Calculated properties

r2SCAN+D4 predicts that a carbon dopant on an arsenic site (next to 2 B) in In2GaBAs4 in Pmm2 (1 out of 16) has a substitution energy of 1.7 eV.